amorphous Si0.74Mg0.26OxNy (N/(N+O) = 0.39) by r2SCAN meta-GGA (remark: a learned potential made the glass) -> zero-frequency dielectric constant 6.98